| Crystal | Space group | Theory | Permittivity at 633 nm (ε1) | Permittivity at 633 nm (ε2) |
|---|---|---|---|---|
| Ni3Tl2S2 | R-3m, no. 166 | r²SCAN | 0.76 | 12 |
| CaRh2Ge2 | I4/mmm, no. 139 | r²SCAN | 0.31 | 17 |